Calculated properties

Task: estimate the HSE06 on r2SCAN geometries result for an In atom (neighbours O at 2.10, 2.10, 2.11 and 2.15 Å; H at 1.85 Å; nearest metal Zn at 3.25 Å; 1.85 Å from the defect) at interstitial H (charge -1; as H on metal; nearest metals In at 1.9 Å, In at 2.1 Å, Ga at 3.1 Å, Zn at 3.3 Å and Zn at 3.5 Å) in low-density non-crystalline InGaZnO4 (mass density 5.24 g/cm³) (remark: such values missed their lab check, which had only other elements; a learned potential made the glass; usually not the lowest form at this charge).
Answer: C_Q(¹¹⁵In) 209 MHz and quadrupolar asymmetry 0.28